Calculated properties

MS-B86bl gives the neutral V(Ba) defect in Fe₂SrBaO₆ (space group P4/mmm) (40-atom cell, from the pure elements) (remark: doubtful: it includes the strain energy of another functional's geometry) an E_form of 7.72 eV.

LDA gives a (110) slab of Pt₂BaSb₂ (space group C2/m) (9.5 Å film) a density of states within about 0.2 eV of the Fermi energy of 0.534 states/eV per atom.